Calculated properties

| Formula | Symmetry | Functional | Result |
|---|---|---|---|
| Mn3RhPt12 | P4/mmm | r²SCAN | magnitude of the Mn spin magnetic moment with spin-orbit coupling 4.07 Bohr magnetons; magnitude of the Rh spin magnetic moment with spin-orbit coupling 0.84 Bohr magnetons; total ms (with SOC) 1.70 μB per formula unit |
| PtRhSnO6 | P42nm | r²SCAN | magnitude of the Rh spin magnetic moment with spin-orbit coupling 0.39 Bohr magnetons |